First-principles data

- monoclinic ZrO2, zirconium vacancy (V_{Zr}) diffusion, charge state -4: r²SCAN (remark: not checked against measurements) activation energy for one hop over the second-shortest distance (3.44 Å) 2.82 eV
- Mg6PdO8 (space group Fm-3m), O migration by the vacancy mechanism, charge: -2, path: the easiest: HSE06 on a learned potential's paths migration barrier Em 1.97 eV
- ZnSe (space group F-43m), Mo migration by the interstitial mechanism, zinc-blende, charge +3, unpaired electrons: 3: r²SCAN barrier to long-range migration in three dimensions 1.44 eV
- diamond-cubic C, diffusion of interstitial nitrogen, charge state 0, unpaired electrons: 1: RPA+ on r2SCAN's orbitals (remark: The program warned of lost_moment) E_mig for diffusion in three dimensions 1.80 eV
- Al, vacancy-assisted diffusion of substitutional silver on aluminum sites: r²SCAN barrier to long-range migration in three dimensions 0.77 eV, max. ETS over solute jumps 0.56 eV, diffusional activation energy 1.42 eV, vacancy formation energy 0.79 eV, binding energy between a solute atom and a vacancy (positive if favourable) 0.13 eV [measured: Al (fcc, Fm-3m): activation energy of diffusion = 1.21 eV (for Ag)]
- GaN, H migration by the interstitial mechanism, wurtzite, charge +1: r²SCAN (remark: this method missed its lab check) migration barrier in the (0 0 1) plane 1.02 eV
- 3C-SiC, diffusion of interstitial magnesium, charge state +2: CCSD(T) embedded in RPA+ (remark: this method missed its lab check) E_mig for diffusion in three dimensions 2.65 eV
- GeO2 (space group P3121), S migration by the vacancy mechanism, α-quartz, on O's site, paired with a vacancy of O, charge 0: HSE06 (remark: The program warned of excitonic_instability at the lowest form or on the highest hop, so an electronic state may not be the lowest; At the highest saddle the closed shell isn't the lowest electronic state) migration barrier along [0 0 1] 3.73 eV
- ordered zinc-blende Si0.5Ge0.5, diffusion of interstitial cobalt, charge state 0, unpaired electrons: 1: HSE06 (remark: The lowest form's or the saddle's largest moves, in the smaller cell and then in HSE06, add up to over 0.8 Å, so HSE06's value is less sure; In HSE06 the form with 3 unpaired electrons is 0.11 eV lower, and its own barrier is 0.89 eV) barrier to long-range migration in three dimensions 0.29 eV
- polar orthorhombic HfO2, diffusion of interstitial phosphorus, charge state +5: r²SCAN migration barrier along [0 0 1] 1.44 eV, (0 1 0) in-plane migration barrier (upper bound) 1.93 eV, three-dimensional diffusion barrier (upper limit) 2.99 eV
- GaP, diffusion of interstitial molybdenum, charge state 0: HSE06 (remark: If the spin changes on the way, to 4 unpaired electrons, the barrier in r2SCAN could be as low as 1.72 eV; If the spin changes on the way, to 4 unpaired electrons, the barrier in HSE06 could be as low as 1.74 eV; If the spin changes on the way, to 2 unpaired electrons, the barrier in r2SCAN in the smaller cell could be as low as 2.10 eV) E_mig for diffusion in three dimensions 2.45 eV
- BN, C migration by the vacancy mechanism, hexagonal, on N's site, paired with a vacancy of N, charge 0: RPA+ on r2SCAN's orbitals (remark: this method missed its lab check) E_mig for diffusion in three dimensions 6.01 eV
- ZnO, vacancy-assisted diffusion of substitutional lithium on zinc sites, charge state -3: HSE06 (remark: The guest and the vacancy have formal charges of one sign, so they may repel, and be kept together only by the definition) migration barrier in the (0 0 1) plane 1.09 eV, max. ETS over solute jumps 1.05 eV
- garnet Al5Y3O12, diffusion of interstitial antimony, charge state -1: HSE06 (remark: In r2SCAN a form with the displaced host atom further from the guest, or the host further rearranged, lies up to 0.4 eV below the lowest compact form; The lowest form's or the saddle's largest moves, in the smaller cell and then in HSE06, add up to over 0.8 Å, so HSE06's value is less sure) barrier to long-range migration in three dimensions 0.75 eV
- ordered ferroelectric Hf0.5Zr0.5O2, diffusion of interstitial germanium, charge state 0: r²SCAN migration barrier along [0 0 1] 1.39 eV, (0 1 0) in-plane migration barrier (upper bound) 1.52 eV, three-dimensional diffusion barrier (upper limit) 1.96 eV
- IrCa4O6 (space group R-3c), calcium vacancy (V_{Ca}) diffusion, path: the easiest: r2SCAN on a learned potential's paths migration barrier Em 1.47 eV